Calculated properties

Within HSE, LiSnAs (#166) is found to have a formation energy per atom of -0.41 eV atom⁻¹.
Within GGA-PBEsol, a Cu-for-Mg substitution (Cu_Mg) in MgRh3B (#5) (substitution level 1/6) is found to have a D(E) averaged from about 0.4 eV below to about 0.4 eV above E_F of 0.660 states/eV per atom.
Within SevenNet-0 (machine-learned potential), an YTiGe(100) slab (#139) (6.0-Å-thick slab) is found to have a surface formation energy of 1.28 J/m^2.
A (001)-oriented slab of InI2 (approx. thickness 11 Å, Cl instead of the outermost I) was studied in GGA-PBEsol, where its CBM depth below vacuum equals 4.26 eV.
Within HSE, TiRuNiAl (F-43m) is found to have a D(E) averaged from about 0.4 eV below to about 0.4 eV above E_F of 0.553 states/eV per atom.
CrRu2 (#62) was studied in MACE-MPA-0 (machine-learned potential), where its formation energy per atom equals 0.09 eV atom⁻¹.
MnNi3TeSe3 (#160) was studied in r²SCAN, where its volume equals 19.7 Å^3/atom.
a LaIrGe(001) slab (#198) (12.9-Å-thick slab) was studied in r²SCAN, where its D(E) averaged from about 0.2 eV below to about 0.2 eV above E_F equals 0.522 states/eV per atom.
A Sn-for-Al substitution (Sn_Al) (next to 8 Al and 4 Ta) in Ta4Al5 (#139) (substitution level 1/15) was studied in GGA-PBEsol, where its D(E) averaged from about 0.4 eV below to about 0.4 eV above E_F equals 0.458 states/eV per atom.
CaRu2BSi2 (P4/mmm) was studied in r²SCAN, where its D(E) averaged from about 0.4 eV below to about 0.4 eV above E_F equals 0.303 states/eV per atom.
a Mg2Y6C(001) slab (#12) (22.7-Å-thick slab) was studied in r²SCAN, where its D(E) averaged from about 0.2 eV below to about 0.2 eV above E_F equals 1.022 states/eV per atom.
Within HSE, Ca3MnN4 (#31) is found to have a D(E) averaged from about 0.4 eV below to about 0.4 eV above E_F of 0.004 states/eV per atom and a largest on-site spin moment of 0.983 Bohr magnetons.
A neutral Al vacancy (13-fold site) in Ir3Al4 (R-3m) (28-atom cell) was studied in r²SCAN, where its mean radial shift ⟨Δr⟩ of the defect's first neighbours (negative if inward) equals -0.023 Å and its largest displacement magnitude among host-lattice atoms equals 0.036 Å.
Zn8AlGa (C2/m) was studied in r²SCAN, where its volume equals 14.8 Å^3/atom.
Within r²SCAN, a ZrPtZnIn(110) slab (#216) (4.6-Å-thick slab) is found to have a surface formation energy of 1.16 J/m^2.
A neutral missing Cs atom (v_Cs) in CsLaTe2 (#166) (vs. pure elements, 28 atoms/cell) was studied in r2SCAN+D3(BJ)-ATM, where its ΔE_f equals 3.51 eV.
a Rb2LiVS4(010) slab (#70) (13.0-Å-thick slab) was studied in HISS, where its CBM depth below vacuum equals 3.27 eV.
a MgZrPd2(110) slab (#123) (6.8-Å-thick slab) was studied in r²SCAN, where its surface formation energy equals 1.26 J/m^2.
A Ti-for-Sc substitution (Ti_Sc) in ScRhGe (#62) (substitution level 1/8) was studied in vdW-DF3-opt2, where its D(E) averaged from about 0.4 eV below to about 0.4 eV above E_F equals 0.554 states/eV per atom.
The (100) surface of Ca2Au2Cu (Immm) (4.2 Å film) was studied in r²SCAN, where its mean NN distance equals 2.692 Å, its distance between the top and bottom atomic planes of the slab equals 2.186 Å and its minimum interatomic distance equals 2.507 Å.
a Ta5Fe(110) slab (#123) (9.0-Å-thick slab) was studied in r²SCAN, where its net spin moment equals 0.12 μB/atom.
Within GGA-PBEsol, Ca2Mn2CuNiAs4 (#24) is found to have a volume of 17.1 Å^3/atom.
A Hg-for-Zn substitution (Hg_Zn) in FeZnO3 (#148) (substitution level 1/8) was studied in HSE (remark: doubtful: the run may have ended in a false, metastable or unconverged electronic or spin state), where its net spin magnetic moment per cell equals 20 Bohr magnetons and its largest on-site spin moment equals 4.204 Bohr magnetons.
Within HSE, Fr2Ni3S4 (#69) is found to have a calculated energy band gap of 2.40 eV.